DFT results

VASP (PBEsol, Makov-Payne) gives AlGaN of 40% aluminum composition grown at 1300 °C and Δμ(N) = −1 eV with 10^17.7 silicon atoms per cm³ a log10 of the free electron concentration in cm⁻³ of 17.52, a base-10 logarithm of the number of free and bound cation vacancies per cubic centimeter of 2.894 and a donor supersaturation of -1.58 eV.
Our DFT code (r2SCAN, Freysoldt) predicts that 10^19.1 cm⁻³ Si in AlGaN with 47% Al, grown at 1300 °C and Δμ(N) = −1.1 eV has a log10 of the free electron concentration in cm⁻³ of 19.10, a base-10 logarithm of the number of free and bound cation vacancies per cubic centimeter of 15.47 and a donor supersaturation of 0.0163 eV.
VASP (PBEsol, Makov-Payne) predicts that AlGaN of 89.5% aluminum composition grown at 1300 °C and Δμ(N) = −1 eV with 10^17.5 silicon atoms per cm³ has a log10 of the free electron concentration in cm⁻³ of 17.28, a base-10 logarithm of the number of fixed negative charges per cubic centimeter of 16.7 and a donor supersaturation of -0.936 eV.
Our DFT code (r2SCAN, Freysoldt) predicts that AlGaN of 33% aluminum composition grown at 1200 °C and Δμ(N) = −1 eV with 10^19.3 silicon atoms per cm³ has a log10 of the free electron concentration in cm⁻³ of 19.30, a base-10 logarithm of the number of free and bound cation vacancies per cubic centimeter of 15.31 and a donor supersaturation of 0.104 eV.